Simulation summary

1. 4H-silicon carbide, Ta at an interstitial site (Ta_i), 4H, q = +3, n_def = 1×10²⁰ cm⁻³, without phonon-carrier scattering, isotropic average: r2SCAN + T-matrix and Boltzmann transport (remark: this method missed its lab check on dopants that give free carriers; the defect's scattering is probably a little low) phonon heat conductivity at a temperature of 200 K 139 W m-1 K-1, phonon heat conductivity at a temperature of 400 K 80.3 W m-1 K-1, phonon heat conductivity at a temperature of 600 K 61.3 W m-1 K-1
2. one H2O molecule on free-standing graphene with a 16-atom hole (four rings, fused as in pyrene) whose 10 rim atoms each carry one F, at the vdW adsorption minimum: r2SCAN+rVV10 maximum atomic displacement in the sheet 0.04 angstrom
3. clean rutile TiO2 (110) surface, ordered monolayer of the carboxylic acid C8H8O2 (R-COOH → RCOO* + H*, R = benzyl, H* on a surface anion): BEEF-vdW on rev-vdW-DF2 geometries (remark: not checked against measurements; sensitive to the slab's thickness; a small difference, which magnifies errors) reaction energy ΔEr per molecule inserted into the monolayer (from 2.61 to 3.49 molecules/nm², negative if downhill) -1.0 eV
4. Sb substituted for one Si atom 0.6 Å below the Si-terminated hexagonal MoSi2(10-11) surface: BEEF-vdW on rescaled rev-vdW-DF2 geometries (remark: the same calculation in rev-vdW-DF2 missed its lab check on pure metals) ΔE for host + SbH3(g) → host with Sb in place of one Si + 3/2 H2(g) + Si(s) -1.72 eV, solute segregation energy (zero at the corresponding site 4.5 Å deep, negative where this site is more stable) -2.60 eV
5. sapphire (aluminum oxide), Zn–Cl complex (Zn_Al–Cl_O), charge 0, atom: Cl with 3 Al at 2.13 to 2.23 Å, 1 Zn at 2.35 Å and 6 O at 2.69 to 2.75 Å, part of the defect: PBEsol ΔSCF on r2SCAN geometries (remark: such values missed their lab check, which had only other elements) Cl 2p core-level binding energy shift relative to substitutional Cl on the O site in charge state +1 -0.79 eV
6. indium zinc oxide (amorphous, 5 In per 1 Zn), O atom (bonded to 3 In; 3.24 Å from the defect) at interstitial H (charge -1; as a hydroxyl; nearest metals Zn at 2.4 Å, Zn at 2.4 Å, Zn at 2.5 Å, In at 2.5 Å and In at 3.1 Å): DFT (r2SCAN) (remark: not checked against measurements; a learned potential made the glass; metals trap two of the electrons, and in HSE06 such forms are almost never as stable as charge +1; includes a lasting rearrangement of the glass; without the cell's charged background, about 0.2 eV higher per unit of positive charge; with the core hole its sign may differ) O 1s XPS binding energy shift (initial-state approximation) referenced to the mean of all O sites in the defect-free film -0.43 eV, initial-state O 1s core-level binding energy shift relative to the same atom in the defect-free structure 0.07 eV
7. MFM capacitor at V = 0 (film: Pca21 Hf0.5Zr0.5O2 (001), both electrodes: TiN (111) with Ti termination), thickness: 10 cation planes, alloy: ordered, electrodes: TiN (B1) strained to the film, model: abrupt single-domain, P reference: cubic fluorite: RPBE on r2SCAN+rVV10 geometries (remark: the same calculation in HSE06 missed its lab check; the film became distorted at an interface) electron Schottky barrier height with polarization pointing toward the interface 0.35 eV
8. gas-phase dissociative ionization e⁻ + WMe5 → WMe4⁺ + CH3 + 2 e⁻: CCSD(T)//ωB97X-D3(BJ) (remark: not checked against measurements) 0 K thermochemical limit for the reaction 8.47 eV
9. Si(110):H with a single H on every topmost Si atom, F atom (bonded to Si of the surface; accepting an H bond from N) of reacted NF3 (split into F2HN (with H from the slab, with no bond to the surface) and F (on Si)), adsorbed at a surface density of 0.80 × 10¹⁴ per cm²: r2SCAN ΔSCF on r2SCAN+rVV10 geometries (remark: other products may be lower) F 1s core-level binding energy (CLBE, from the surface's pre-adsorption vacuum level, aligned to one measured peak) 690.44 eV
10. incoming C atom adsorbed on Mo(110) with 10.7 F per nm² already on the surface, A = 1.12 nm²: rev-vdW-DF2 (remark: this method missed its lab check on clean surfaces; the layer has a lower arrangement that the search missed) formation energy referenced to gas-phase CH4 and H2 0.98 eV, E_ads − E_ads(clean surface), positive if weaker 0.11 eV
11. one H atom on free-standing monolayer h-BN, Stone–Wales defected, the two faces of the relaxed defect are inequivalent, one labelled upper: transition-state theory on r2SCAN+rVV10 (remark: not checked against measurements; the atom heals the defect; the atom probably desorbs more easily than it passes; rough, by a factor of ten or more; no tunnelling) log₁₀ of the TST rate in s⁻¹ for crossing the sheet, starting where a guest arriving from above lands, 25 °C -11.7, log10 of the prefactor for crossing the barrier through the sheet in s⁻¹ (from where it lands from above, 25 °C) 12.1, log₁₀ of the TST rate in s⁻¹ for crossing the sheet, starting where a guest arriving from above lands, 400 °C 2.2, log10 of the prefactor for crossing the barrier through the sheet in s⁻¹ (from where it lands from above, 400 °C) 12.8
12. beta-silicon nitride [P6_3/m, No. 176], Cd incorporated on the Si sublattice (Cd_Si), charge 0, spin 1, about Cs symmetry, nucleus: N with 2 Si at 1.73 Å and 1 Cd at 2.10 Å, with the most spin: r2SCAN on HSE06 geometries (remark: in a test radical the isotropic part was over 25% off the all-electron value) isotropic hyperfine parameter A_iso of ¹⁴N 22.6 MHz, ¹⁴N anisotropic hyperfine constant b (A∥ = a + 2b) 17.0 MHz
13. surface step Al(CH3)2* + ZrBr4* → Al(CH3)2Br* + ZrBr3* at the Al-terminated (110) facet of D0_23-type ZrAl3: RPBE//rev-vdW-DF2 Ea relative to separately adsorbed reactants 0.73 eV
14. indium gallium oxide (amorphous, 2 In per 1 Ga), O atom (bonded to 1 In and 2 Ga; to 2 In and 2 Ga without the defect; 2.52 Å from the defect) at an O vacancy (charge +2; the missing O was bonded to 3 Ga; nearest metals Ga at 2.2 Å, Ga at 2.5 Å, Ga at 2.6 Å, Ga at 2.8 Å and Ga at 3.1 Å): LAK on r2SCAN geometries (remark: such values missed their lab check; a learned potential made the glass; the structure isn't a minimum in HSE06) nuclear quadrupole coupling constant C_Q of ¹⁷O 4.83 MHz
15. a-InGaZnO (In:Ga:Zn = 1:1:4), Ga atom (bonded to 4 O and 1 H; to 5 O without the defect; 1.85 Å from the defect) at an O vacancy with one H 3.8 Å away (charge -1; as H on metal; the missing O was bonded to 1 In, 1 Ga and 2 Zn; the metals nearest to the vacant site are Zn at 1.6 Å, In at 1.6 Å, Zn at 2.1 Å, Zn at 2.4 Å and Ga at 2.9 Å): DFT (r2SCAN) (remark: not checked against measurements; a learned potential made the glass; it may ionize in a larger cell; metals trap two of the electrons, and in HSE06 such forms are almost never as stable as charge +1; without the cell's charged background, about 0.2 eV higher per unit of positive charge; with the core hole its sign may differ) Ga 1s XPS binding energy shift (initial-state approximation) referenced to the mean of all Ga sites in the defect-free film -0.07 eV, initial-state Ga 1s core-level binding energy shift relative to the same atom in the defect-free structure 0.07 eV
16. a-HfO2 (6.7 F/nm²), Ga atom (bonded to 3 C, and to O of the surface) of intact adsorbed GaMe3, adsorbed at a surface density of 0.84 × 10¹⁴ per cm²: HSE06 ΔSCF on r2SCAN+rVV10 geometries (remark: its lab check passed, but had no case like this; one small patch, and a learned potential made the glass; the surface is metastable, as it has a lower form; its calibration, in a metal, may not carry over) Ga 2p3/2 core-level binding energy (CLBE, from the surface's pre-adsorption vacuum level, aligned to one measured peak) 1122.40 eV
17. gaseous TeCl(OiPr), name: chloro(isopropoxo)tellurium: binary-encounter-Bethe (BEB) theory on G0W0 levels//ωB97X-D3(BJ) (remark: not checked against measurements) total EI cross section (70 eV) 19.0 Å², total EI cross section (100 eV) 18.2 Å², total EI cross section (200 eV) 14.1 Å², total EI cross section (500 eV) 8.16 Å², total EI cross section (1000 eV) 4.91 Å²
18. capacitor at V = 0 (film: wurtzite Al0.67Sc0.33N (0001), both electrodes: TiN (111) with Ti termination), 8 cation planes thick, ordered alloy with zigzag chains of the rarer cation, rock-salt TiN strained to fit the film, single domain, with In in place of all the outermost cations at its top interface: PBEsol on r2SCAN+rVV10 geometries (remark: not checked against measurements; the electrode is strained by up to 5.6%; an interface reacted; such voltages were far off in lab checks, mostly with the wrong sign) built-in potential at zero displacement field (top minus bottom electron barrier) 0.37 V
19. SnF4(001), reaction Sn(Me2amd)2* + 2 F* → Sn vacancy + SnF2(Me2amd)2(g) (Me2amd = N,N'-dimethylacetamidinate) at a top Sn atom (originally bonded to 6 F), 1.65 nm² cell: r2SCAN+rVV10 (remark: not checked against measurements) desorption energy of the volatile etch product 4.74 eV
20. MgZnO2 (Pmc2₁) with 6.25% Al substitution for Mg (1.3×10²¹ cm⁻³), periodically doped ordered alloy, neutral impurities, r2SCAN cell parameters from before doping, excluding SOC: DFT (r2SCAN) (remark: the same calculation in HSE06 missed its lab check) EF − E_VBM 3.695 eV, increase in the optical gap ΔEg,opt 1.049 eV, electron effective mass from the plasma frequency 0.508 m₀, ħω_p 1.90 eV
21. reaction Ti(CH3)2Cp2* → Ti(cyclo[CCHCHCHCH])(CH3)2(Cp)* + H* on N/Ti-terminated TiN(100): RPBE//rev-vdW-DF2 (remark: this method puts whole depositions too far uphill) surface reaction energy ΔE, each adsorbate in its own cell 1.71 eV
22. the reaction Al(CH3)2Cl* → Al(CH3)2* + Cl* on Al/Ni-terminated NiAl(110) precovered with 2.4 dmap per nm², 1.64 nm² cell, dmap: 1-dimethylamino-2-propoxide: rev-vdW-DF2 (remark: the layer has a lower arrangement that the search missed) aluminum-chlorine distance in the activated complex (bond being broken) 3.20 angstrom, imaginary frequency of the transition state (magnitude, rigid slab) 37 cm^-1, net Bader charge on the adsorbate in the activated complex -0.27 e, ZPE difference between transition state and initial state -0.01 eV
23. clean Al(111) surface, W atom (in F5W; bonded to 5 F, and to Al of the surface) of the adsorbed product of the step WF6 → WF5* + F*, adsorbed at a surface density of 0.91 × 10¹⁴ per cm²: RPBE ΔSCF on r2SCAN+rVV10 geometries (remark: its lab check passed, but had no case like this; its calibration, in a metal, may not carry over; the product may have lower forms; less sure for a transition metal in a compound) W 4f7/2 BE (vs. EF, one-point calibration to experiment) 32.75 eV
24. single Mg atom on suspended single-layer 1T-SnS2 with one V_S in the top face: rev-vdW-DF2 on r2SCAN+rVV10 geometries (remark: the same calculation in r2SCAN+rVV10 missed its lab check; a lower state that displaces an atom of the sheet isn't counted) E_ads at the most favorable site, referenced to the isolated atom, positive for binding 2.71 eV, energy at the most stable site relative to an adatom on the pristine sheet -0.56 eV